Calculated properties

crystal & system & theory & remark & result \\
\hline
interstitial H in a stack of amorphous Al2O3 between Ru(0001) electrodes & 3.4 Å from the electrode's outer plane at interface 1, in the amorphous Al2O3, 10.5×10¹³ per cm² & LAK & one site in one model & change in the electrode's Bader electron count caused by the defect 0.52; hydrogen Bader charge 0.58 e \\
O_i in a supercell of m-HfO$_2$(010) between Mo(110) electrode slabs & monoclinic HfO$_2$ side of interface 1, 3.5 Å from the outer electrode plane, sheet density 9.4×10¹³ cm⁻² & HSE06 & one site in one model; the defect moves or rebonds away from this site & change in the electrode's Bader electron count caused by the defect -0.99; distance from the O atom to its nearest bonded neighbour, Hf 2.030 Å; oxygen Bader charge -1.36 e \\